rev-vdW-DF2 run on (101) surface of α-cristobalite SiO2 with 4.9 NH2 groups per nm², band of the Si-N stretch of NH2 bonded to Si (one mode per cell) at the reacting site before the step N-H* + SiMe3(NMe2) → N-SiMe3* + HNMe2, 1.6 nm² cell (remark: one of several forms of this termination) finished: average length of the bonds undergoing the stretching vibration = 1.719 Å